Computed values

We ran B2GP-PLYP-D3(BJ)//ωB97X-D3(BJ) on the gas-phase dissociative ionization e⁻ + [InH3]2 → InH3⁺ (as loosely held pieces) + InH3 + 2 e⁻ (remark: not checked against measurements) and found that its thermochemical reaction threshold ΔE(0 K) is 10.50 eV.
We ran rev-vdW-DF2 on Mo(N(CH3)2)3 adsorbed on Mo/N-terminated β-Mo2N(001) and found that its d_min(Mo_ads-Mo_surf) is 2.32 angstrom, its shortest adsorbate-to-substrate N–Mo bond distance is 2.19 angstrom, its length of the longest Mo-N bond within the adsorbed species is 2.15 angstrom and its length of the longest C-N bond within the adsorbed species is 1.48 angstrom.
We ran a collision-limit estimate on PBE0-D3(BJ) on the gas-phase reaction Zr(NMe2)3(OH) → Zr(NMe2)3 + OH (remark: not checked against measurements) and found that its common logarithm of an upper bound on the high-pressure-limit rate constant in s⁻¹ at 200 °C is -40.1, its common logarithm of an upper bound on the high-pressure-limit rate constant in s⁻¹ at 300 °C is -30.3 and its common logarithm of an upper bound on the high-pressure-limit rate constant in s⁻¹ at 400 °C is -23.3.
When gas-phase Al(SiH3)Cl2 fragmenting into Al(SiH3)Cl and atomic chlorine is calculated with CCSD(T)//ωB97X-D3(BJ) (remark: not checked against measurements), the ΔE_diss(0 K) is 5.01 eV.
We ran HSE06 ΔSCF on r²SCAN geometries on As on Si's site next to B on Si's site in α-quartz SiO2 (P3221) (charge 0, atom: As with 4 O at 1.64 to 1.71 Å, part of the defect) (remark: such values missed their lab check) and found that its As 3d core-level binding energy shift relative to substitutional As on the Si site in charge state +1 is -1.54 eV.
We ran rev-vdW-DF2 on the band of the Si-H stretch of SiH bonded to three Si (the lower in wavenumber of 2 such; one mode per cell) at the reacting site after the step Si-H* + SiMe3(NMe2) → Si-SiMe3* + HNMe2 on Si(110) with each topmost Si atom capped by a single H (computational cell 1.3 nm² in area) (remark: the product may have lower forms) and found that its bond length averaged over the stretching bonds is 1.504 angstrom.
We ran r²SCAN+rVV10//rev-vdW-DF2 on the reaction N2H4* → 2 NH2* on Rh(111) (remark: not checked against measurements; the slab's lower magnetic state isn't used) and found that its energy of reaction with all species adsorbed separately is -1.44 eV.
When off-center Cl on Ru's site in RuSi (Pm-3m) is calculated with r2SCAN (remark: not checked against measurements), the relative formation energy of Cl (most stable site = 0) under extreme Ru-rich conditions, at which a native defect forms at no energy cost is 1.05 eV, the relative formation energy of Cl (most stable site = 0) under extreme Si-rich conditions, at which a native defect forms at no energy cost is 0.00 eV and the relative formation energy of Cl (most stable site = 0) at chemical potentials midway between the two limits is 0.32 eV.
We ran DD-RSH-CAM on a K interstitial defect (K(i)) in GaN (remark: a lower state may be missing; this method missed its lab check) and found that its highest stable charge state is 1 e and its minimum stable charge state is 0.00 e.
We ran HISS on a Si dangling bond (backed by three Si) near the interface of HfO2/SiO2 on Si(001) (model 2) (d = 0.6 Å into Si, interface 4: lower Si(001)/SiO2) (remark: one site in one model; one charge is only metastable; the same calculation in HSE06 failed its lab check) and found that its ε(+1/0) − E_VBM, Si is -0.02 eV.
When MoOF4 adsorbed on bare C54-TiSi2(001) (1.57 nm² cell, gas at 10 Pa) is calculated with transition-state theory on optB88-vdW//r²SCAN+rVV10 (remark: not checked against measurements; a lower, reacted state exists; the slab has a lower form), the log10 of the equilibrium fractional coverage of the molecular (non-dissociated) precursor state at 250 °C, ignoring its reactions is 0.0.
When an isolated [100] wire in vacuum, 0.77 nm in diameter, of NiSi (Pnma) (longitudinal transport at 300 K, one 20-atom Ni10Si10 unit per period) is calculated with PBEsol on rescaled r²SCAN geometries (remark: not checked against measurements; partly reconstructed from the ideal cut), the ballistic conductance at E − EF = -0.2 eV is 2.54 G₀, the ballistic conductance at E − EF = -0.1 eV is 1.68 G₀, the ballistic conductance at E − EF = +0.1 eV is 2.98 G₀ and the ballistic conductance at E − EF = +0.2 eV is 2.92 G₀.
We ran HSE06-D3(BJ)//r²SCAN+rVV10 on the reaction Ru(C6H6)(chd) → Ru(C6H6)* + chd (Ru(C6H6)(chd) = (benzene)(1,3-cyclohexadiene)ruthenium) at a full inhibitor layer of acetic acid (bound by AcOH + NH2* → C2H3O2* + NH3; 4.3 per nm²), less one molecule per cell, on a-Si3N4 surface bearing 4.3 NH2 groups and 4.3 NH groups per nm² (1.16 nm² of surface per supercell) (remark: not checked against measurements; its edge-sharing tetrahedra may be unusually reactive; one patch of a glass that a learned potential made; the slab has a lower form) and found that its ΔE, separated reactants → separated products is 1.85 eV.
We ran HSE06 ΔSCF on r²SCAN geometries on a Ga atom (with a share of the trapped electrons; neighbours O at 1.87, 1.90 and 1.91 Å; nearest metal Ga at 2.49 Å; 4.19 Å from the defect) at interstitial H (charge -1; as a hydroxyl; nearest metals Zn at 2.3 Å, Ga at 2.4 Å, Ga at 2.4 Å, In at 2.8 Å and In at 3.2 Å) in a-InGaZnO (In:Ga:Zn = 1:3:2) (remark: not checked against measurements; a learned potential made the glass; metals trap two of the electrons, and in HSE06 such forms are almost never as stable as charge +1; includes a lasting rearrangement of the glass; without the cell's charged background, about 0.2 eV higher per unit of positive charge) and found that its Ga 2p chemical shift in binding energy, referenced to the average of all Ga sites in the defect-free film is -0.34 eV.
When electron-impact ion-pair formation from gas-phase SbO(OH) giving Sb(OH)⁺ and O⁻ is calculated with CCSD(T)//ωB97X-D3(BJ) (remark: not checked against measurements), the thermochemical reaction threshold ΔE(0 K) is 11.45 eV.
When the aqueous conversion of [Ge(C2H3O2)(OH)3(H2O)] (trigonal bipyramidal, singlet, ligand bound by 1 carboxyl O) to [Ge(C2H4O2)(OH)4] (trigonal bipyramidal, singlet, ligand bound by 1 carboxyl O, protonated at carboxyl O) (balanced by liquid water; ligand, in any protonation state: acetate) is calculated with PBE0-D3(BJ)/SMD//B3LYP-D4 with no outer waters (remark: not checked against measurements), the ΔG° at 25 °C is 0.5 kJ mol⁻¹.
When an O atom (bonded to 1 In and 2 Ga; 2.91 Å from the defect) at an O vacancy holding one H (charge -1; as H on metal; the missing O was bonded to 2 In and 1 Ga; nearest metals In at 1.8 Å, In at 2.1 Å, Ga at 2.1 Å, In at 3.7 Å and Ga at 3.7 Å) in amorphous indium gallium oxide with an atomic In:Ga ratio of 1:1 is calculated with LAK on r²SCAN geometries (remark: such values missed their lab check; a learned potential made the glass; metals trap two of the electrons, and in HSE06 such forms are almost never as stable as charge +1), the ¹⁷O C_Q is 3.98 MHz.
We ran r²SCAN-D4//PBE0-D3(BJ) on the gas-phase reaction Sn(tBu)(NMe2)3 + HF → SnF(NMe2)3 + isobutane (remark: not checked against measurements) and found that its ΔH(298 K) of reaction is -102.5 kJ mol⁻¹.
We ran r²SCAN+rVV10 on La/Ta co-substituted ZrO2 (monoclinic, P21/c) with cation fractions of 6.25% and 6.25%, respectively (in-plane cell vectors of the polar phase's (001) plane scaled by +2% biaxial strain, own orientation of lowest energy, one special quasi-random Zr28La2Ta2O64 cell) (remark: not checked against measurements) and found that its pseudocubic lattice parameter, shortest axis is 5.180 angstrom, its length of the middle pseudocubic axis is 5.199 angstrom and its longest pseudocubic lattice parameter is 5.396 angstrom.
We ran CCSD(T)//ωB97X-D3(BJ) on the gas-phase ion-pair formation e⁻ + Si(CF3)Cl3 → SiCl3⁻ + CF3⁺ + e⁻ (remark: not checked against measurements) and found that its thermochemical reaction threshold ΔE(0 K) is 9.79 eV.
We ran r²SCAN with semicore states on a Zn atom (bonded to 5 O at 1.90 to 2.46 Å) in a-InGaZnO (In:Ga:Zn = 10:1:1) (melt-quench model no. 1, without defects) (remark: such values missed their lab check; a learned potential made the glass; the sign means little, as η is near 1) and found that its ⁶⁷Zn quadrupolar coupling constant C_Q is 22.1 MHz.
When PCl3 adsorbate on a clean TiN(100) substrate (coverage 0.86 per nm², reacted: split into PCl2 (on Ti) and Cl (on Ti), 1 P-Cl bond opened) is calculated with r²SCAN+rVV10, the net Bader charge on the adsorbate's original atoms is -1.32 e and the adsorbate-induced work function change is 1.48 eV.
We ran ωB97M-V/SMD//B3LYP-D4 on the cleavage of the In–O bond by aqueous OH⁻ in the InF2(H2O)-OIn(OH)2(H2O) cluster model of In2O3 (3 additional explicit water molecules, 1 M etchant, hydrolysis) (remark: this method missed its lab check; includes the metal's uptake of water; the metal may hold too few waters; forms with a further bridge, which can be much lower, were left out) and found that its electronic energy of the reactant complex relative to the isolated reactants is -192.0 kJ mol⁻¹, its electronic energy change from isolated reactants to the transition state for indium–oxygen bond cleavage is -147.6 kJ mol⁻¹ and its electronic energy of the post-reaction complex with respect to the separated reactants is -151.4 kJ mol⁻¹.
We ran r2SCAN on an extra Ru atom in amorphous ZrO2 (charge -1, Fermi level at mid-gap, mean over cells' lowest sites) (remark: not checked against measurements; a learned potential made the glass) and found that its formation energy with μ_Ru = E(bulk Ru) is 4.43 eV and its solution energy relative to an isolated Ru atom is -1.84 eV.
When an F atom (in ClF; bonded to Cl; accepting an H bond from O) of reacted ClF3 (split into ClF2O (with O from the slab, on In) and F (on In)) on amorphous InGaZnO4 with 6.9 OH groups/nm² (coverage = 0.86/nm2) is calculated with r²SCAN on r²SCAN+rVV10 geometries (remark: one small patch, and a learned potential made the glass; the surface is metastable, as it has a lower form; other products may be lower), the Q_Bader of F (ground state) is -0.49 e.
We ran LDA on Ca/Zr co-substituted wurtzite AlN with cation-site fractions of 8.33% Ca and 8.33% Zr (cell relaxed to zero stress, single Al40Ca4Zr4N48 SQS, all units switched together via the layered hexagonal phase) (remark: not checked against measurements) and found that its barrier height for polarization switching is 149.8 meV per formula unit, its energy offset of the reversed-polarization state from the starting state, without dopant migration is 14.1 meV per formula unit and its switched charge density along c divided by two (Ps) is 122.0 μC/cm².
When gaseous Ni(CO)3⁻ (doublet, anion of: tricarbonylnickel) is calculated with ωB97X-D3(BJ), the Hirshfeld charge on Ni is -0.23 e, the net charge on each carbonyl ligand from Hirshfeld population analysis is -0.26 e, the net Hirshfeld spin population at the Ni site is 0.13 and the spin population per CO ligand (Hirshfeld) is 0.29.
When the reaction Zn(acac)* + Hacac(g) → Zn(acac)2* + H* (on O) at a top Zn atom (originally bonded to 3 O) on bare wurtzite ZnO(10-10) (1.34 nm² cell) is calculated with HSE06-D3(BJ)//r²SCAN+rVV10 (remark: not checked against measurements; a state may be metastable; crowded by its periodic images), the energy change on ligand uptake is -1.67 eV.
We ran LAK on r²SCAN geometries on an In atom (bonded to 5 O; 3.81 Å from the defect) at an O vacancy (charge +2; the missing O was bonded to 3 In; nearest metals In at 2.2 Å, In at 2.4 Å, In at 2.6 Å, In at 3.2 Å and In at 3.6 Å) in amorphous In2O3 (remark: such values missed their lab check, which had only other elements; a learned potential made the glass; the sign means little, as η is near 1) and found that its ¹¹⁵In quadrupolar coupling constant C_Q is -216 MHz.
We ran ωB97M-V//r²SCAN+rVV10 on W(NtBu)2(NMe2)2 adsorbed on a free monolayer of MoS2 (coverage 0.72 per nm², intact) (remark: not checked against measurements) and found that its ΔE_ads (negative means binding) is -1.03 eV.
We ran rev-vdW-DF2 on the carbon-depositing step COH* → OH* + C* on mixed aluminum/scandium-terminated Al3Sc(111) (remark: this method missed its lab check; no saddle, as the path falls straight to the products) and found that its energy of the highest point on the proposed path relative to the adsorbed reactant is 0.47 eV.
We ran ωB97M-V/SMD//B3LYP-D4 on the breaking of the Si-O bond in a cluster model of SiO2, Si(OH)3-OSiF3, on reaction with HF in the aqueous phase (3 extra explicit H2O, [etchant] = 1 M, associative pathway) (remark: this method missed its lab check) and found that its electronic energy of the reactant complex relative to the isolated reactants is -38.8 kJ mol⁻¹, its electronic energy of the first transition structure (Si–F formation accompanied by 2 H transfers) measured from the reactants at infinite separation is -20.3 kJ mol⁻¹, its ΔEel(separated reactants → intermediate adduct) is -51.1 kJ mol⁻¹, its relative electronic energy of transition state 2 (Si-O scission and H transfer, separated reactants as zero) is -26.3 kJ mol⁻¹ and its electronic energy of the post-reaction complex with respect to the separated reactants is -59.0 kJ mol⁻¹.